Computed values

formula	space group	system	method	remark	result
orthorhombic Pca2₁ HfO₂	-	(111)-oriented film, ε = -1% (biaxial), monodomain, x1 along the long cell axis, x3 along P referenced to fluorite	LDA	not checked against measurements	piezoelectric constant e33 -1.64 C/m²; piezoelectric constant e31 -1.11 C/m²; piezoelectric constant e32 -1.39 C/m²; piezoelectric constant e15 -0.12 C/m²; piezoelectric constant e24 0.72 C/m²
In-Ga-Zn oxide (amorphous, 1:3:6 metal atomic ratio)	-	O atom (neighbours Ga at 1.84 Å (which has 4 O), Ga at 1.90 Å (4 O), Zn at 2.12 Å (4 O)), no defects, quench #2, broadening = 1 eV, energy calibrated to expt. ZnO peak	LAK with a full core hole on r2SCAN geometries	not checked against measurements; a learned potential made the glass	peak cross-section of the O K-edge absorption (the only peak) 1.26 Mb
OH⁻ + SnF₃ fragmentation channel in DEA to gaseous SnF₃(OH)	-	-	r2SCAN-D4//ωB97X-D3(BJ)	not checked against measurements	thermochemical threshold energy at 0 K 1.85 eV
a-SiO₂ functionalized with OH at 4.1 groups/nm²	-	Cl atom (in ClHHfO; bonded to Hf; accepting an H bond from O) of the adsorbed product of the step (O)2HfCl2* + H2O → (O)2HfCl(OH)* + HCl (earlier: HfCl4 binds at O-H and loses Cl as HCl, then the grafted group loses Cl as HCl to another O-H), at a coverage of 0.69/nm²	HSE06 ΔSCF on r2SCAN+rVV10 geometries	not checked against measurements; one small patch, and a learned potential made the glass; the surface is metastable, as it has a lower form; the product may have lower forms	core-level Cl 2p3/2 binding-energy shift (relative to Cl bonded to Hf in gaseous HfCl4) -1.07 eV
Si at the Σ11 [1-10] symmetric tilt grain boundary with (113) boundary plane in fcc Rh	-	with 1.19 solute atoms per square nanometre	GGA-PBEsol	the same calculation in r2SCAN missed its lab check	segregation energy from its most stable site in bulk Rh (negative if bound) (most stable site) -0.31 eV
corundum (Al₂O₃)	-	oxygen self-interstitial next to carbon incorporated on the aluminum sublattice (Oᵢ–C_Al), charge 0, spin 1/2, about C1 symmetry, nucleus: Al with 6 O at 1.80 to 2.02 Å, 1.86 Å from the atom with the most spin	HSE06	this charge is never the stable one; the isotropic part lacks core polarization	isotropic ²⁷Al hyperfine coupling a -11.2 MHz; axial ²⁷Al hyperfine coupling b (A∥ = a + 2b) 0.79 MHz
monoclinic GaInO₄Zn	No. 10	zinc divacancy (VZn–VZn), cations ordered, energetically most favourable configuration at each charge	HSE06	the pair may not be bound; the supercell may bias an open shell's anisotropy; not checked against measurements	transition level above the valence band top at a hydrostatic volume change of -1.5% (-1/-3) 2.039 eV; transition level above the valence band top at a hydrostatic volume change of +1.5% (-1/-3) 2.063 eV; transition level above the valence band top at -2% biaxial strain in the (001) plane (-1/-3) 2.061 eV; transition level above the valence band top at +2% biaxial strain in the (001) plane (-1/-3) 2.034 eV; transition level above the valence band top at -1% strain under uniaxial stress along [100] (-1/-3) 2.048 eV; transition level above the valence band top at +1% strain under uniaxial stress along [100] (-1/-3) 2.058 eV
hexagonal MoTe₂	-	tantalum incorporated on the molybdenum sublattice (TaMo)	DD-RSH-CAM	spin-orbit coupling matters here, and is left out; may be too deep; less sure for a partly filled d or f shell; this method missed its lab check	transition level above valence band (0/-1) 0.20 eV; transition level below conduction band (0/-1) 0.94 eV